Calculated properties

α-cristobalite SiO₂(101) with a single-silanol density of 4.9 nm⁻², band of the Hf-Cl stretch of Cl bonded to Hf (2 modes per cell) at the reacting site after the step O-HfCl3* + H2O2 → O-HfCl2(OOH)* + HCl (earlier: HfCl4 binds at O-H and loses Cl as HCl), A_cell = 1.6 nm² by DFT (PBEsol) (remark: the product may have lower forms) => mean bond distance of the stretching bonds 2.366 Å